Computed values

formula & symmetry & case & method & remark & result \\
\hline
wurtzite BeO & #186 & P dopant on a Be site (P$_\text{Be}$) & r²SCAN & - & nearest-neighbour distance d$_{NN}$ of P (neighbour: O), charge -1 1.90 angstrom; displacement of P from the lattice site in charge state -1 0.43 angstrom; nearest-neighbour distance d$_{NN}$ of P (neighbour: O), charge -2 1.70 angstrom; displacement of P from the lattice site in charge state -2 0.77 angstrom; nearest-neighbour distance d$_{NN}$ of P (neighbour: O), charge -3 1.84 angstrom; displacement of P from the lattice site in charge state -3 0.85 angstrom \\
Ru(0001) (clean surface) & - & C atom (bonded to 3 H and O) of intact adsorbed SiMe3(OMe), adsorption density 0.99 nm⁻² & RPBE ΔSCF on r²SCAN+rVV10 geometries & not checked against measurements & core-level C 1s binding-energy shift (relative to C bonded to 3 H and O in gaseous SiMe3(OMe), after adding the adsorbate-free surface's work function) -1.10 eV \\
interstitial Ba impurity in hydrogenated silicon carbonitride dielectric (amorphous SiCN:H, [H] = 39 at.%) & - & E$_F$ = (E$_{VBM}$ + E$_{CBM}$)/2 & PBEsol on r²SCAN geometries & not checked against measurements; the glass is a bond-switching model; no lower charge was tried & energetically favoured charge state 0.00 e \\
dissociative electron attachment to gas-phase GeF$_2$Cl yielding F⁻ and GeFCl & - & - & CCSD(T)//ωB97X-D3(BJ) & not checked against measurements & thermodynamic energy threshold E$_{thr}$ at 0 K -0.30 eV \\
gas-phase reaction CH2CHCHCH2 → CH2CHCCH + H2 & - & - & r²SCAN+rVV10//PBE0-D3(BJ) & not checked against measurements & heat of reaction, ΔH, at 298 K 191.7 kJ mol⁻¹ \\
α-cristobalite SiO$_2$(101) with 4.9 single Si-OH groups per nm² & - & etch step (*NH)(*O)2SiF + HF(g) + HF(g) → (*O)2SiF2···*NH2 + HF(g) (HF adding across the Si-N back bond, with a second HF as the proton's relay; NH in place of one of the site's O neighbours), in-plane supercell area: 1.63 nm2 & RPBE//r²SCAN+rVV10 & r2SCAN+rVV10 missed its lab check on barriers; a better way to the gas may need less & effective barrier including desorption, defined as the largest rise from any state to a later state 0.84 eV \\
the gas-phase reaction WCl5(PH3) → WCl5 + PH3 & - & - & CCSD(T)//PBE0-D3(BJ) & spin-orbit coupling is treated only roughly & bond-breaking enthalpy at 298 K 67.3 kJ mol⁻¹ \\
N segregated at the Σ9 (114)[1$\bar{1}$0] symmetric tilt grain boundary in fcc Cu & - & one impurity atom per 1.08 nm² & GGA-PBEsol & only its sign in r2SCAN was checked against measurements; the fracture surfaces are metastable & Rice-Wang change in work of separation per solute atom, solute at its most stable site on either fracture surface (negative if embrittling) -1.09 eV \\
Pca21-phase Hf$_{0.5}$Zr$_{0.5}$O$_2$ doped with 6.25% Al and 3.12% Ge (cation-site basis) and containing 1.56% compensating O vacancies (O-site basis) & - & at zero stress, one Zr$_{15}$Hf$_{14}$Al$_2$GeO$_{63}$ SQS realization, spatially uniform switching, roles of polar and spacer layers exchanged & HSE06 on r²SCAN+rVV10 geometries & - & theoretical electronic band gap (at the transition state) 5.15 eV \\
amorphous In-Ga-Zn oxide (In:Ga:Zn = 1:1:4) & - & O atom (bonded to 1 In, 1 Ga and 2 Zn; 2.99 Å from the defect) at an O vacancy holding two H (charge 0; as two H on metals; the missing O was bonded to 1 Ga and 2 Zn; nearest metals Zn at 1.8 Å, Zn at 1.9 Å, Ga at 2.4 Å, Zn at 3.3 Å and Ga at 3.3 Å) & r²SCAN & such values missed their lab check; a learned potential made the glass & ¹⁷O NMR quadrupolar coupling parameter C_Q -2.52 MHz; EFG asymmetry parameter η 0.18 \\
low-density amorphous InGaZnO$_4$ (4.75 g/cm³) with one O atom replaced by F & - & O site with Zn–O = 2.06 Å and In–O = 2.07, 2.09 Å before defect formation & HSE06 (relaxed in HSE06) & a learned potential made the glass; not checked against measurements; one site in one model & reaction energy ΔE for V_O (charge 0) + ½F$_2$ → filled site (charge +1) with E$_F$ at the conduction band minimum (negative if favourable) -3.16 eV; reaction energy ΔE for V_O (charge +2) + ½F$_2$ → filled site (charge +1) with E$_F$ at the conduction band minimum (negative if favourable) -4.46 eV \\
threefold-coordinated Ga with a dangling bond, bonded to two As and one O, near the interface of Al$_2$O$_3$ on the Ga-terminated GaAs(001) surface & - & 0.8 Å into the GaAs from interface 1, the upper cation-terminated (001) face of GaAs against Al2O3, total charge +1, reaction: Ga-H + H in a bond of the channel → bare Ga + H2 & HISS + transition-state theory with a kT/h prefactor & one path at one site in one model; the bonds that change differ from those named; the reactants have a lower arrangement; not checked against measurements & log10 of the zero-point-energy-corrected forward reaction frequency in Hz (s⁻¹) at 125 °C -0.8; log10 of the zero-point-energy-corrected forward reaction frequency in Hz (s⁻¹) at 400 °C 5.1 \\
C$_2$H$_6$ on the AlN(0001) surface with 3/4 ML NH$_2$ and 1/4 ML NH$_3$ on the top Al atoms & - & non-dissociative adsorption, θ = 1.00 nm⁻² & RPBE-D3//r²SCAN+rVV10 & not checked against measurements; the slab has an unscreened polarization field & E$_{ad}$ (negative values indicate attraction to the surface) -0.23 eV \\
2H-CaGe$_2$ & - & relaxed using the r2SCAN functional & r²SCAN & - & ρ₀λ product along a (constant mean free path approximation) 102 ×10⁻¹⁶ Ω m²; ρλ along the c axis at constant λ 139 ×10⁻¹⁶ Ω m²; ρλ product (constant mean free path, from the direction-averaged conductivity) 112 ×10⁻¹⁶ Ω m² \\
iron atom replacing sulfur in a free-standing 2H-WS$_2$ monolayer & - & - & r²SCAN+rVV10+SOC & such values missed their lab check & (0/+1) CTL above the VBM 0.42 eV; (0/+1) CTL below the CBM 1.29 eV; ε(+1/0) vs. vacuum -5.31 eV; (-1/0) CTL above the VBM 1.71 eV; (-1/0) CTL below the CBM 0.00 eV; ε(0/-1) vs. vacuum -4.01 eV \\
ZrCl(OH)$_3$(g) dissociating to ZrCl(OH)$_2$(g) and OH(g) & - & - & ωB97M-V//ωB97X-D3(BJ) & not checked against measurements & BDE(0 K) 5.38 eV \\
gas-phase ion-pair formation e⁻ + ZnEt(iBu) → ZnEt⁻ + iBu⁺ (rearranged) + e⁻ & - & - & ωB97M-V//ωB97X-D3(BJ) & not checked against measurements & thermodynamic energy threshold E$_{thr}$ at 0 K 8.52 eV \\
first transition state in the aqueous cleavage of the Si-N bond of Si(NH2)(OH)2-NHSiH3 (a cluster model of silicon nitride) by water & - & 3 further explicit waters, in pure water, associative path; at this point: Si-O forms and 2 H transfers & B3LYP-D4/C-PCM & - & Si–N distance to the leaving group 1.727 angstrom; magnitude of the imaginary vibrational frequency 1096 cm-1; internuclear distance of the nascent Si–O bond 1.934 angstrom; angle of the bond being formed to the leaving-group bond 88 ° \\
O on C's site in a stack of monoclinic HfO2(001) between TaC(001) electrodes & - & 4.4 Å inside the electrode from interface 1, at a site bonded to 6 Ta, 7.5×10¹³ per cm² & GGA-PBEsol & one site in one model; not checked against measurements & formation energy at the electrode's Fermi level (against O2 molecules and graphite) -2.52 eV \\
HfMoP & #189 & relaxed using the r2SCAN functional & LAK & - & ballistic-limit conductance per cross-sectional area, current crossing the (0001) plane 0.384 ×10¹⁵ S/m²; ballistic-limit conductance per cross-sectional area, current crossing the (10$\bar{1}$0) plane 0.221 ×10¹⁵ S/m²; ballistic-limit conductance per cross-sectional area, current crossing the (11$\bar{2}$0) plane 0.221 ×10¹⁵ S/m²; ballistic-limit conductance per cross-sectional area, current crossing the (10$\bar{1}$1) plane 0.351 ×10¹⁵ S/m² \\
gaseous SnH3(SH) & - & name: trihydrido(sulfanyl)tin & ωB97M-V//ωB97X-D3(BJ) & not checked against measurements & vertical ionization energy 9.60 eV; adiabatic ionization potential 9.25 eV; adiabatic electron affinity (EA_a) 0.28 eV; vertical detachment energy (VDE) of the anion 1.67 eV \\
HF/MgO(100) (11.4 molecules nm⁻² adsorbed on the clean surface) & - & in-plane supercell area: 1.41 nm2 & r²SCAN+rVV10 & a rebuilt layer, which a real surface needn't reach; from a provisional projection & average ICOHP of the intact O–Mg back bonds before surface modification (lifted surface O bonded to 1 added H) -1.41 eV; average ICOHP of the intact O–Mg back bonds after modification for a lifted surface O atom bonded to 1 added H -1.36 eV \\
the gas-phase dissociation CHF2OCH3 → CHF2O + CH3 & - & parent molecule: difluoromethyl methyl ether & ωB97M-V//ωB97X-D3(BJ) & not checked against measurements & BDE(0 K) 3.89 eV \\
corundum (Al$_2$O$_3$) & - & C dopant on an O site (C$_\text{O}$), charge +1, spin 1/2, about C1 symmetry, nucleus: Al with 5 O at 1.87 to 2.02 Å and 1 C at 1.94 Å, 1.94 Å from the atom with the most spin & r²SCAN on HSE06 geometries & this charge is never the stable one; the isotropic part lacks core polarization & ²⁷Al isotropic hyperfine coupling constant -39.4 MHz; axial part b of the aluminum-27 hyperfine interaction (A∥ = A$_{iso}$ + 2b) 0.50 MHz \\